Calculated properties

r2SCAN run on ZnNiHf4 [P4/mcc, #124] finished: unscreened plasma energy of free electrons = 3.25 eV, least unscreened plasma energy over polarisations = 3.12 eV, lowest plasmon = 16.53 eV, plasmonic quality −ε1/ε2 at 633 nm = 0.39, sunlight absorbed by an opaque piece = 37 %, daylight through a 10 nm film = 28 %